First-principles data

Within r2SCAN + spin-orbit coupling, L12 HfIr₃ (r2SCAN structure) is found to have an areal ballistic conductance for transport normal to the (001) plane of 0.845 ×10¹⁵ S/m², an areal ballistic conductance for transport normal to the (110) plane of 0.825 ×10¹⁵ S/m² and an areal ballistic conductance for transport normal to the (111) plane of 0.828 ×10¹⁵ S/m².
Within PBEsol, orthorhombic YVB₄ (No. 55) (r2SCAN structure, axes c < a < b) is found to have an areal ballistic conductance for transport normal to the (001) plane of 0.206 ×10¹⁵ S/m², an areal ballistic conductance for transport normal to the (100) plane of 0.131 ×10¹⁵ S/m², an areal ballistic conductance for transport normal to the (010) plane of 0.183 ×10¹⁵ S/m², an areal ballistic conductance for transport normal to the (110) plane of 0.149 ×10¹⁵ S/m², an areal ballistic conductance for transport normal to the (101) plane of 0.193 ×10¹⁵ S/m² and an areal ballistic conductance for transport normal to the (011) plane of 0.207 ×10¹⁵ S/m².